| Crystal | Space group | System | Method | Computed bandgap energy [eV] |
|---|---|---|---|---|
| ZnGaAlSe<sub>4</sub> | No. 82 | - | HSE06@PBE | 2.88 |
| FeNi<sub>7</sub> | No. 65 | uniaxially strained by +2.4% along [001] | DFT-PBEsol | 0.00 |
| Mg<sub>2</sub>CdZnO<sub>4</sub> | No. 99 | - | DFT-r2SCAN | 1.22 |
| Ta<sub>6</sub>AlSiC<sub>4</sub> | No. 187 | - | rev-vdW-DF2 | 0.00 |